Computed values

Task: estimate the PET-MAD-S 1.6 (machine-learned potential) result for NaAgSc2TeSe3 (Pmmm) (remark: doubtful: the cell and its end members may not have kept one structure).
Answer: energy of mixing from NaAgSc2Te4 and NaAgSc2Se4 in the P4/mmm structure 24.63 meV/atom